Task: estimate the PET-OMat-S (machine-learned potential) result for the V_As⁰ defect in Ti4As3 [I-43d, No. 220] (28-atom cell, As-rich).
Answer: formation energy 2.88 eV

Task: estimate the vdW-DF2 result for the V_Al⁰ defect (next to 6 Al, 3 Mo and 3 Nb) in Nb2MoAlC2 [P3m1, No. 156] (48-atom cell, from the pure elements) (remark: doubtful: it includes the strain energy of another functional's geometry).
Answer: formation energy 1.66 eV

Q: What does r²SCAN give for the V_Te⁰ defect (site 1 of 2) in Ba2GeO2Te2 [P21/m, No. 11] (28-atom cell, from the pure elements)?
A: The formation energy is 1.46 eV.

Task: estimate the SG4 result for the V_Au⁰ defect (site 3 of 5) in TaAu5 [Amm2, No. 38] (36-atom cell, Ta-rich) (remark: doubtful: it includes the strain energy of another functional's geometry).
Answer: formation energy 0.92 eV

Task: estimate the PBEsol result for the B_i⁰ defect in VW [Pm-3m, No. 221] (32-atom cell, W-rich).
Answer: formation energy 0.93 eV

Task: estimate the r²SCAN result for the V_Cu⁰ defect in Hf5Rh4Cu [P4/mmm, No. 123] (40-atom cell, from the pure elements).
Answer: formation energy 1.36 eV

Task: estimate the r²SCAN result for the V_Y⁰ defect (next to 3 P and 3 Te) in Y8ZnP3Te4 [R-3m, No. 166] (32-atom cell, from the pure elements).
Answer: formation energy 3.36 eV

Task: estimate the HSE06 result for the Ti_Nb⁰ defect (next to 8 Nb) in TiNb3 [Fm-3m, No. 225] (32-atom cell, Ti-rich) (remark: doubtful: it includes the strain energy of another functional's geometry).
Answer: formation energy 0.32 eV